| crystal | space group | method | V/N [Å^3/atom] |
|---|---|---|---|
| CrInLa2O6 | P21/c, #14 | GGA-PBE | 13.2 |
| BeLi2Cl4 | P-42m, #111 | r²SCANh | 21.0 |